{"compound": "Ni2IBr3", "space_group": "P-3m1", "method": "r²SCAN+U+rVV10 shifted to the HSE06 gap", "refractive index n (λ → ∞)": 2.17, "ε∞": 4.70, "RI at 589 nm": 2.28, "long-wavelength refractive-index anisotropy": 0.069, "birefringence at a wavelength of 589 nm": 0.079, "Abbe value": 13}
{"compound": "CaMg3Pd4", "space_group": "P4/mmm", "method": "r²SCAN", "K0 [GPa]": 87}
{"compound": "Ir7Ru", "space_group": "Fm-3m, cubic", "method": "r²SCAN", "G [GPa]": 243, "E-modulus [GPa]": 599, "Poisson's ratio": 0.23, "density ρ [g/cm3]": 21.3, "bulk modulus (K) [GPa]": 373, "universal anisotropy index (5G_V/GR + KV/KR − 6)": 0.19}
{"compound": "IrRhTiZn", "space_group": "F-43m, cubic", "method": "r²SCAN", "absorption cross section per unit volume of a small sphere in water from 400 to 700 nm [μm²/μm³]": 9.4, "absorption cross section per unit volume of a small sphere in water from 700 to 1350 nm [μm²/μm³]": 3.5}
{"compound": "RaZr(AsO4)2", "space_group": "C2/m", "method": "r²SCAN+SOC", "spin-orbit-induced spin splitting in the valence band [meV]": 0.00, "valence-band spin-splitting strength αv [eV Å]": 0.00, "magnitude of the conduction-band spin splitting [meV]": 0.00, "linear spin-splitting coefficient of the conduction band [eV Å]": 0.00}
{"compound": "BrI2Rb", "space_group": "Pnma, orthorhombic", "method": "r²SCAN+rVV10", "volume per atom [Å³ per atom]": 39.1}
{"compound": "Ge5N2Sr6", "space_group": "Pmmn, orthorhombic", "method": "r²SCAN", "minimum Ge–N interatomic distance [angstrom]": 1.89, "minimum Sr–N interatomic distance [angstrom]": 2.44, "shortest Ge–Ge distance [angstrom]": 2.55, "minimum Sr–Ge interatomic distance [angstrom]": 3.09}
{"compound": "Bi3InO6", "space_group": "R-3", "method": "r²SCAN shifted to the HSE06 gap", "real part of the refractive index at 589 nm with the electric field perpendicular to c": 2.42, "c-axis refractive index at 589 nm": 2.31}